DFT results

hybrid DFT (HSE06) predicts that interstitial C (C_i) in zinc-blende BP in F-43m (charge state q = 0) (remark: from a small supercell, whose images affect the defect strongly) has an on-site IFC of C (softest axis) of 3.1 eV/Å², a middle eigenvalue of the on-site force-constant matrix of C of 44.8 eV/Å² and a largest eigenvalue of the on-site force-constant matrix of C of 49.3 eV/Å².